Computed values

- clean (110) surface of tungsten, surface W atom (bonded to 10 W, and to C and Al of the adsorbate; 0.1 Å above the adsorbate-free surface's top heavy atom) beside intact adsorbed AlMe2(OiPr), coverage 0.88 per nm²: RPBE ΔSCF on r²SCAN+rVV10 geometries (remark: its lab check passed, but had no case like this; at best metastable, as a reacted form is lower) BE(W 4f7/2) relative to the Fermi edge with single-line experimental calibration 31.31 eV, W 4f7/2 relative binding energy (substrate line set to zero) -0.08 eV